hybrid DFT (HSE06) gives CdGd3O (R-3m) (-2% uniaxial strain along [0001]) a calculated energy gap of 0.00 eV.